Task: estimate the r2SCAN+U result for CrLaSeO₆ [P3̄1c, no. 163] (calculated at 600 K).
Answer: single-grain lattice thermal conductivity κl (a axis, 100 nm grain) 3.6 W m-1 K-1, intragranular κ_lat along the b axis (grain size 100 nm) 3.6 W m-1 K-1 and lattice thermal conductivity along the c axis within a single 100 nm grain 2.4 W m-1 K-1

Task: estimate the r2SCAN+rVV10 result for the barium gallium arsenide BaGa₂As₂ [P2₁/c, no. 14] (calculated at 600 K).
Answer: single-grain lattice thermal conductivity κl (a axis, 100 nm grain) 0.91 W m-1 K-1, intragranular κ_lat along the b axis (grain size 100 nm) 1.0 W m-1 K-1 and lattice thermal conductivity along the c axis within a single 100 nm grain 1.2 W m-1 K-1